r2SCAN run on half-Heusler ScPtSb [F-43m] finished: enthalpy of formation = -1.32 eV per atom
r2SCAN run on aluminum scandium nitride (AlScN2) [C2/m], +3% (100) biaxial strain finished: lattice parameter a = 15.66 angstrom, b-axis length = 3.124 angstrom, lattice parameter c = 5.445 angstrom, mass density = 3.973 g/cm³, average nearest-neighbor distance = 2.128 angstrom, distance from aluminum to the closest atom in its first coordination shell = 2.065 angstrom
PBEsol run on indium nickel fluoride (InNiF6) [R-3], +1.5% strain applied along the [0001] axis finished: D(E) averaged from about 0.2 eV below to about 0.2 eV above EF = 0.471 states/eV per atom, spin polarization around the Fermi energy = 99.98 %, largest on-site spin moment = 0.796 μB
BEEF-vdW run on HfPtS2Se2 [P-3m1] finished: lowest optical phonon frequency at Γ (imaginary shown as negative) = 12.25 cm-1
r2SCAN run on BaCa2SeO6 [R-3], +2% (0001) biaxial strain, out-of-plane dimension fixed finished: static k value = 14.5
PBEsol run on LiRu2B2 [P4/mbm] finished: D(E) averaged from about 0.2 eV below to about 0.2 eV above EF = 0.426 states/eV per atom, GH = 138.7 GPa, Hill Young's modulus EH = 351.9 GPa, elastic modulus C11 = 361.2 GPa, elastic modulus C12 = 197.6 GPa, elastic modulus C13 = 152.2 GPa
MACE-MPA-0 (machine-learned potential) run on LaIn intermetallic [Cmcm] finished: mean atomic volume = 33.3 A^3/atom
HISS run on Pb2GeSn [R-3m] finished: mean atomic volume = 34.2 A^3/atom
optB88-vdW run on Pd3InSn2 intermetallic [Cmmm] finished: D(E) averaged from about 0.4 eV below to about 0.4 eV above EF = 0.385 states/eV per atom
PBEsol run on Cd4SSe2Te [R3m] finished: mean atomic volume = 22.7 A^3/atom
HSE06 run on ScNbCr4 intermetallic [F-43m] finished: incompressibility = 216 GPa
HSE06 run on tungsten molybdenum carbide (W3MoC4) [Cmm2] finished: calculated band gap = 0.00 eV
rVV10 run on indium telluride (In3Te4) [R-3m], +1% (0001) biaxial strain finished: lowest optical phonon frequency at Γ (imaginary shown as negative) = 13.64 cm-1
DD-RSH-CAM run on KZrSbO5 [C2/c], in the KZrPO5 lattice finished: calculated lowest direct band-gap energy E_dir = 5.593 eV
PET-OMAD-S+D3(BJ) (machine-learned potential) run on Cu2CdSnSe3Te [Cm] finished: mean atomic volume = 24.4 A^3/atom
AM05+U run on GdLaON [P2/m] finished: calculated band gap = 0.00 eV